Calculated properties

Crystal & Functional & Remark & Standard deviation over samples of the activation energy of the defect's diffusivity (charge +1, 100 to 400 °C) [eV] \\
\hline
interstitial hydrogen in amorphous indium zinc oxide (In:Zn = 1:5) & HISS + transition-state theory with r2SCAN prefactors & a learned potential made the glass; the activation energy is too high, to judge by measurements & 0.20 \\